First-principles data

Crystal  Symmetry  System  Method  Remark  Calculated energy gap [eV]  experimental value
tetragonal MgCdS$_{2}$  P4/mmm  P = 3 GPa  BLYP  -  0.16  -
CsPbBr3  P4/mbm  +2.4% biaxial strain in the (001) plane  HSE06  -  2.65  -
hexagonal MoSi$_{2}$  P6$_{4}$22  same cell size and shape as TaSi$_{2}$  LDA  doubtful: the gap is so narrow that the bands may be crossed or inverted  0.07  -
ordered Ba0.5Ca0.5O  P4/mmm  -  HSE06  -  3.49  -
Ti3Pd4Si4  Immm  -  HSE12  -  0.00  -
NaHSe  P21/m  -  DD-PBE0  -  4.36  -
MgAl2GeO6  P-3m1  -2.4% biaxial strain in the (0001) plane, other dimensions held  r2SCANh  -  2.13  -
triclinic C$_{18}$H$_{18}$Cl$_{2}$N$_{2}$O$_{2}$  P$\bar{1}$  under biaxial strain of -3% in the (010) plane, other dimensions fixed  HSE06+D3(BJ)  -  3.62  -
cubic Ag$_{2}$MnI$_{6}$  Fm$\bar{3}$m  -  PBEsol+DMFT  -  0.24  -
trigonal GaAl$_{5}$P$_{6}$  P31m  -  HSE06@PBE  -  2.47  -
orthorhombic SnO  Pmn2$_{1}$  +6.75% [100]/[001] shear strain  B3PW91  -  2.52  unstrained SnO (P4/nmm): band gap 0.7 eV
FeCoNi  Amm2  -  PBEsol  -  0.00  -
orthorhombic HfRuGe  Pnma  under biaxial strain of +1% in the (100) plane, other dimensions fixed  r2SCAN+SOC  -  0.00  -
trigonal MgZn$_{2}$Bi$_{2}$  P$\bar{3}$m1  -  HSE06  -  0.00  -
L12 PtNi$_{3}$  -  +3.6% [110]/[001] shear strain  WC  -  0.00  -
triclinic C$_{4}$H$_{6}$N$_{4}$O$_{3}$S$_{2}$  P$\bar{1}$  under biaxial strain of -1.5% in the (100) plane, other dimensions fixed  mBEEF  -  3.63  -
CsVAs2S7  C2  -  HSE06  doubtful  1.54  -
monoclinic Au$_{3}$Ni$_{4}$In$_{2}$  C2/m  -  r2SCAN+SOC  -  0.00  -
monoclinic C$_{6}$H$_{6}$N$_{2}$O$_{5}$  P2$_{1}$/c  P = 2 GPa  DD-r2SCANH  -  5.97  -
C10H10Au2Cl2N2S2  P-1  -  HSE06+D3  -  3.11  -
orthorhombic Nb$_{15}$Co  Cmmm  -0.8% strain applied along the [010] axis  PBEsol  -  0.00  -
B2 IrAl  -  (111) plane strained biaxially by -0.75%  SCAN+rVV10  -  0.00  -
orthorhombic Mn$_{4}$PdPt  Amm2  -  TASK  -  0.00  -
delafossite AgInO$_{2}$  R$\bar{3}$m  +3.6% [11$\bar{2}$0]/[0001] shear strain  HSE06  -  1.61  unstrained AgInO2 (R-3m): band gap 2.0 eV